Calculated properties

Formula & Case & Theory & Remark & C 1s core-level shift (CLS) vs. C bonded to 3 H and N in gas-phase HNMe2 [eV] \\
\hline
amorphous SiO$_{2}$ with a surface fluorine density of 4.1 nm⁻² & C atom (bonded to 3 H and N; one of 2 alike) of intact adsorbed HNMe2, coverage 0.69 per nm² & HSE06 ΔSCF on r2SCAN+rVV10 geometries & not checked against measurements; one small patch, and a learned potential made the glass; the surface is metastable, as it has a lower form & 0.96 \\